Computed values

AlPSe₄ (C2), neutral V_Al defect, 36-atom cell, from the pure elements
functional: rev-vdW-DF2
formation energy: 3.46 eV

AgP2 (P21/c), (001) surface, 14.2 Å film
functional: HSE06@PBE
remark: doubtful: the step to a band edge, which was taken from another method's bands, may not hold here
calculated band gap: 0.50 eV